BaPd2P2 (space group I4/mmm)
functional: r2SCAN+rVV10
total magnetic moment per atom: 0.0 μ_B/atom